Computed values

Formula; Symmetry; Functional; Result
ordered Cs1.5K0.5Te; No. 115; r2SCAN+rVV10; "average atomic basin volume of cesium from Bader analysis 43.3 Å³; average atomic basin volume of potassium from Bader analysis 27.2 Å³; average atomic basin volume of tellurium from Bader analysis 68.3 Å³"
C16H13N3O6S; No. 2; r2SCAN+rVV10; "average atomic basin volume of carbon from Bader analysis 9.4 Å³; average atomic basin volume of hydrogen from Bader analysis 5.8 Å³; average atomic basin volume of oxygen from Bader analysis 17.7 Å³; average atomic basin volume of nitrogen from Bader analysis 10.5 Å³; average atomic basin volume of sulfur from Bader analysis 5.6 Å³"